Formula	Space group	System	Method	Remark	Result
clean (2 × 1) Si(001) surface	-	band of the bend of SiH bonded to three Si (2 modes per cell) at the reacting site after the step SbH3(g) → SbH2* + H* (at the two atoms of one dimer (bare Si and bare Si)), 2.4 nm² surface cell	PBEsol	not checked against measurements; the product may have lower forms	I_IR per cell (E ⊥ surface) 0.4 km/mol
reaction Ru(C2H5)Cp(CO)2* + O* → Ru(CH3CH)Cp(CO)2* + OH* on Ru(0001) precovered with 5.0 O per nm²	-	supercell area of 1.59 nm²	rev-vdW-DF2	this method missed its lab check on clean surfaces' barriers; the clean surface's cell may differ in width	change in apparent activation energy relative to the clean surface, both measured from the gas phase 0.95 eV
bare Cu(100)	-	tetrakis(ethylmethylamido)hafnium adsorbed, 1.01 nm² cell	optB88-vdW//r2SCAN+rVV10	not checked against measurements; crowded by its periodic images	ΔE_ads for the molecularly adsorbed state (negative = stable) -1.82 eV
corundum (alumina)	-	complex formed by a Ge substitutional on Al and the H interstitial, charge +1, spin 1/2, about C1 symmetry, nucleus: H with 1 O at 0.99 Å, part of the defect, 3.37 Å from the atom with the most spin	HSE06	this charge is never the stable one	weakest principal component of the ¹H hyperfine interaction 36.1 MHz; median-magnitude eigenvalue of A(¹H) 37.0 MHz; largest-magnitude eigenvalue of A(¹H) 43.9 MHz
bare (110) face of tungsten	-	reaction HfI4 → HfI3* + I* at a full inhibitor layer of aniline (bound by aniline → C6H6N* + ½ H2; 2.0 per nm²), less one molecule per cell,, surface cell area 1.48 nm²	rev-vdW-DF2//r2SCAN+rVV10	not checked against measurements	ΔE, separated reactants → adsorbed products -4.31 eV
e + TaCl2Br2 → Br + TaCl2Br+ + 2e (dissociative ionization, gas phase)	-	-	CCSD(T)//ωB97X-D3(BJ)	not checked against measurements	thermochemical onset at 0 K 11.12 eV
amorphous Al2O3 between TiN(001) electrodes with 5.2 more O per nm²	-	Al atom (bonded to 4 O at 1.72 to 1.92 Å; 2.7 Å from the defect's centre; 5.3 Å into the amorphous Al2O3 from the electrode's outer plane) at an O vacancy (3.8 Å into the amorphous Al2O3 from the electrode's outer plane) in a stack	PBEsol ΔSCF on r2SCAN geometries	atoms' shifts narrowly missed their lab check; one small model of the interface; the stack has a lower, rebuilt form; the frozen core made Al's shifts 12% off in test molecules	change in the same atom's Al 2p binding energy on introducing the defect 0.53 eV; ΔE_B^initial(Al 2p) vs. the same atom without the defect 0.55 eV; Al 2p ΔBE, final-state part (with defect minus without, same atom) -0.02 eV
InP(110) (clean surface)	-	Ga atom (in C2H6Ga; bonded to 2 C, and to P of the surface) of reacted GaMe3 (split into C2H6Ga (on P) and CH3 (on In)), adsorption density 0.68 nm⁻²	HSE06 ΔSCF on r2SCAN+rVV10 geometries	its lab check passed, but had no case like this; its calibration, in a metal, may not carry over; other products may be lower	BE(Ga 2p3/2) relative to E_vac of the surface prior to adsorption (single-line experimental calibration) 1122.44 eV
amorphous Si3N4 with surface densities of 4.3 NH2 and 4.3 NH per nm²	-	inhibitor layer of 2,2,6,6-tetramethyl-3,5-heptanedione (enol) (bound by Hthd + NH2* → C11H19O2* + NH3), 1.16 nm² supercell, coverage of 0.9 molecules/nm²	r2SCAN+rVV10	one patch of a glass that a learned potential made; the slab has a lower form; this layer may not form	mean O-Si bond length to the surface 1.67 angstrom; mean Bader (QTAIM) charge of a molecule's largest adsorbed fragment -0.87 e; inhibitor-induced change in the dipole moment of the cell, relative to the uninhibited surface, positive if its positive end points away from the surface 0.03 e Å
monoclinic hafnium oxide	P21/c	vanadium substitutional on Hf, spin magnetic moments of 1 and 2 μB in charge states 0 and -1, respectively	HSE06	such energies were too low in their lab check	vertical photoluminescence energy for electron capture at charge 0 2.06 eV; vertical defect-to-conduction-band transition energy, initial charge -1 4.31 eV
Pca2_1 ZrO2 (101) slab in vacuum (8 cation layers)	-	polar c axis, Cl⁻ adsorption on the positive face and H⁺ adsorption on the negative face, 1 of each per 37 Å² surface cell	LDA on r2SCAN+rVV10 geometries	not checked against measurements; sensitive to the arrangement of H	E_vac at the face with positive polarisation charge referenced to E_vac at the face with negative polarisation charge 1.03 eV
SiHMe3 adsorbed on Si0.5Ge0.5(100)-(2×1), with one Cl on each dimer atom	-	coverage 0.82 per nm², intact	r2SCAN+rVV10	one random arrangement of the alloy	net Bader charge of the adsorbate 0.01 e; vacuum-level change caused by the adsorbate 0.15 eV
amorphous In-Ga-Zn oxide (In:Ga:Zn = 10:1:1)	-	O atom (bonded to 3 In and 1 Ga; 2.86 Å from the defect) at an O vacancy (charge 0; the missing O was bonded to 4 In; nearest metals In at 1.7 Å, In at 2.3 Å, In at 2.6 Å, In at 2.7 Å and Ga at 3.4 Å)	HSE06 on r2SCAN geometries	such values missed their lab check; a learned potential made the glass; it may ionize in a larger cell	¹⁷O QCC (C_Q) 1.18 MHz
zinc oxide (ZnO)	-	complex formed by an In substitutional on Zn and a Zn-site vacancy, q = 0, S = 1/2, approximately C1 symmetry	DD-PBE0 on HSE06 geometries	-	total spin-up minus spin-down population of the In atoms 0.00 electrons; total spin-up minus spin-down population of the O atoms 0.98 electrons; total spin-up minus spin-down population of the Zn atoms 0.02 electrons
dissociative electron capture by Mg(SH) to form Mg + SH⁻ in the gas phase	-	-	r2SCAN-D4//ωB97X-D3(BJ)	not checked against measurements	thermochemical onset at 0 K 0.03 eV
thermal ALD process for Mo3Si with Mo(CO)6 as the first precursor and SiH4 as the second reactant on Si-terminated Mo3Si(110)	-	doses: 10 Pa for 2 s then 100 Pa for 10 s, with 5 s purges	a mean-field microkinetic model on rev-vdW-DF2 (worse than guessing on published processes)	this model missed its lab check; growth from the precursor alone may be false; the model has no sink for the precursor's carbon, so any that stays limits growth; no growth of Mo3Si; that may be false, as this functional puts deposition too far uphill	net per-cycle Mo growth at 400 °C 0.015 atoms/nm²; net per-cycle Si growth at 400 °C 0.031 atoms/nm²